r2SCAN, for its lowest face predicts that Sc5HfTi2N8 (C2/m) has a surface energy of 1.45 J/m² and a WF of 2.28 eV.
r2SCAN+U, for its lowest face gives NaCuO2 (C2/m) a surface energy of 0.34 J/m² and an ionization potential of the surface of 5.87 eV.
r2SCAN+rVV10, for its lowest face gives Ga3Bi (Pbcm) a surface energy of 0.24 J/m² and a WF of 4.15 eV.